Computed values

Task: estimate the r2SCAN+rVV10 result for GaSn$_{3}$As$_{5}$ (gallium tin arsenide) (P222, #16).
Answer: density 5.60 g/cm³, energy above competing phases 19 meV/atom and cohesive energy 3.34 eV/atom

Q: What does r2SCAN meta-GGA give for Pt4Ge5 (Pmn21)?
A: The density is 12.26 g/cm³, the energy above competing phases is 19 meV/atom, the cohesive energy is 5.10 eV/atom and the states at Fermi level is 0.31 per eV per atom.

Task: estimate the r2SCAN meta-GGA result for LaNbO3 (Pnma).
Answer: density 6.89 g/cm³, energy above competing phases 171 meV/atom and cohesive energy 6.84 eV/atom

Q: What does r2SCAN meta-GGA give for Ba$_{3}$WInP$_{4}$ (barium tungsten indium phosphide) (P6$_{3}$22, #182)?
A: The density is 5.34 g/cm³, the energy above competing phases is 298 meV/atom, the cohesive energy is 4.03 eV/atom and the states at Fermi level is 0.56 per eV per atom.